Computed values

Co5Si3 in P6_3/mcm, (0001) facet
functional: r2SCAN
E_surf: 1.82 J m-2

CuGe2Sb2 in R3
functional: r²SCAN+rVV10
net magnetic moment μ: 0.00 μB per atom

Bi4As2S3 in P3m1
functional: r²SCAN+rVV10
D_calc: 7.37 g/cc
decomposition energy ΔEd (compound minus competing phases): 40 meV atom⁻¹
cohesive energy: 3.07 eV/atom
density of states at the Fermi energy: 0.04 per eV per atom

FrK2As in Fm-3m, (100) facet
functional: PBEsol
electron work function: 1.69 eV

CuFe(CO3)2 in P21
functional: r²SCAN+U+rVV10
ΔHf: -1.35 eV/atom

MnFeRu2 in Ama2
functional: r2SCAN
V/N: 13.1 Å3/atom

Co2B in I4/mcm, (001) facet
functional: r2SCAN
E_surf: 2.79 J m-2

Fe2Pt in I4/mmm
functional: r2SCAN
net magnetic moment μ: 2.14 μB per atom